DFT results

Q: What does DD-r2SCAN give for substitutional Pt on the Ga site in indium gallium zinc oxide (InGaZnO4) (space group P2/m) (ordered cations, ground-state configuration in each charge state) (remark: the supercell may bias an open shell's anisotropy; not checked against measurements)?
A: The algebraically smallest eigenvalue of Pij, the elastic dipole tensor, in the 0 charge state (positive if the crystal expands) is 3.2 eV, the intermediate principal elastic dipole component, charge 0 (sign convention: positive = expansive) is 5.9 eV and the maximum eigenvalue of the elastic dipole tensor Pij for q = 0 (positive = expansive) is 14.0 eV.

Q: What does r2SCAN+rVV10 give for wurtzite AlN co-doped with Ca (16.7% of cation sites) and Ti (16.7% of cation sites) (film orientation (0001), -3% biaxial strain, Al32Ca8Ti8N48 simulation cell, one quasi-random structure) (remark: not checked against measurements)?
A: The vL along c at constant D is 9.54 km/s.

Task: estimate the RPBE ΔSCF on r2SCAN+rVV10 geometries result for a Cl atom (bonded to 3 Cu of the surface) of reacted Al2Cl6 (split into Al2Cl5 (on Cu) and Cl (on Cu)) on pristine Cu(111) (θ = 1.14 nm⁻²) (remark: its lab check passed, but had no case like this; other products may be lower).
Answer: Cl 2p3/2 core-level binding energy relative to EF (calibrated against one experimental peak) 198.29 eV

Q: What does optB86b-vdW on r2SCAN geometries give for Ru in solid solution in Ta (space group P42/mnm) (remark: the same calculation in r2SCAN missed its lab check)?
A: The equilibrium activation energy for diffusion by the interstitial mechanism, relative to its most stable site is 4.21 eV.